Calculated properties

Calculations on an O atom (bonded to 3 In and 1 Ga; to 2 In and 1 Ga without the defect; 3.31 Å from the defect) at an O vacancy holding one H (charge +1; as H on metal; the missing O was bonded to 1 In and 2 Ga; nearest metals Ga at 1.5 Å, Ga at 2.0 Å, In at 2.5 Å, In at 3.2 Å and Ga at 3.6 Å) in amorphous InGaZnO4 (cooled at 3 K/ps) with LAK on r2SCAN geometries (remark: such values missed their lab check; a learned potential made the glass; includes a lasting rearrangement of the glass) yield a C_Q(¹⁷O) of -3.81 MHz.